Calculated properties

- Pt2Mo-type VNi2 (space group Immm), (001) surface, 7.5 Å film: PBE WF 4.90 eV
- chromium, (111) film, thickness of about 11 Å, with substitution of the outermost Cr by Mn: PBEsol WF 4.48 eV
- Cu3Sn (space group P63/mmc), (0001) surface, 8.5 Å film: MS2 (remark: doubtful) WF 4.61 eV
- (0001)-oriented C40 niobium disilicide surface (space group P6222), 8.8 Å slab: PBE WF 4.13 eV; vs experiment: NbSi2 (P6222): work function 4.19 eV (298 K)